| formula | space group | case | functional | remark | result |
|---|---|---|---|---|---|
| CaPb2Te3 | - | slab cut parallel to the (010) plane, thickness t ≈ 10 Å | r2SCAN | - | ionisation energy 4.6 eV |
| ZnMoO4 | P2/c | Rh substituting for Mo, 1 in 4 | SCAN+rVV10 | doubtful: it includes the strain energy of another functional's geometry | ΔE_sub 7.0 eV |
| Zr8Cu2GaPd | P422 | - | SevenNet-0 (machine-learned potential) | - | B0 125 GPa |
| CrNi5Zn4 | P4/mmm | (110) slab, 5.5 Å slab | r²SCAN+rVV10 | doubtful: the cells may be in different spin or electronic states, so their differences needn't come from the stated change | work function 4.6 eV |
| AlC4Nb2Ti | P-1 | V_C (q = 0) center (next to 1 Al, 3 Nb and 2 Ti), supercell size: 32 atoms | r2SCAN | - | mean radial shift ⟨Δr⟩ of the defect's first neighbours (negative if inward) 0.116 Å; maximum atomic displacement in the host lattice 0.154 Å |
| Ta2Pt | I4/mcm | (101) surface, 12.0 Å film | LDA | doubtful: it includes the strain energy of another functional's geometry | specific surface energy 3.1 J/m² |
| Ca2PtNiN | P4/mmm | neutral Ca vacancy, 30-atom cell | PBEsol | - | electronic density of states near the Fermi level (within about 0.4 eV) 0.412 states/eV per atom |
| ordered Hf0.5Ti0.5Ni | P21/m | (100) slab, 9.5 Å slab | HSE06 | - | work function 4.1 eV |
| Ge5Se5SnTe | P3m1 | In_Sn center, 1/4 substitution | HSE06 | - | computed maximum bandgap in the neighbourhood of the Fermi energy 0.318 eV; computed E_LUMO − E_HOMO 0.000 eV |
| AlGaMgSSe2Te | P1 | - | r2SCAN | - | electron effective mass m* 0.26 m_e |
| Ge4Mo3Si4Ta | Pm | - | HSE06 | - | electronic density of states near the Fermi level (within about 0.4 eV) 0.161 states/eV per atom |
| Cu8Mg3Y | P1 | V_Cu (q = 0) center (site 3 of 4), relative to the pure elements, supercell of 36 atoms | optB88-vdW | doubtful: it includes the strain energy of another functional's geometry | formation enthalpy 1.3 eV |